Formula, Space group, Case, experiment, Method, Remark, Result
RbSc₂Cl₇, Cmmm, -, -, PET-MAD-S 1.6 (machine-learned potential), -, bulk modulus B 40 GPa
Si₃C, P3m1, P = 5 GPa, -, r²SCAN, -, resistivity–mean free path product in the basal plane 19.49 10⁻¹⁶ Ω m²; ρ_0 × λ (∥ c) 42.28 10⁻¹⁶ Ω m²
ordered Hf₃Te₀.₅Se₁.₅, Amm2, -, -, HSE12s, doubtful: it includes the strain energy of another functional's geometry, ΔE_mix vs. I4/mmm Hf₃Te₂ and I4/mmm Hf₃Se₂ 5.969 meV atom⁻¹
In2AlN2As, P3m1, -, -, r²SCAN, -, lowest optical phonon frequency at Γ (imaginary shown as negative) 26.01 1/cm
Pd₂Si, P6̄2m, -, "formation enthalpy -240 kJ/mol, or -0.828 eV/atom (298 K)", mBEEF, doubtful: it includes the strain energy of another functional's geometry, E_f -0.75 eV atom⁻¹
TaPd₂Ni, P4/mmm, -, -, HSE06, -, lowest optical phonon frequency at Γ (imaginary shown as negative) 100.0 1/cm
In₂Ga₅N₇, R3m, -, -, HSE06, -, effective mass of electrons 0.17 mₑ
YAlO3, Pnma, -, refractive index 1.96, HSE06+BSE, -, 589 nm refractive index with excitonic contributions included 2.034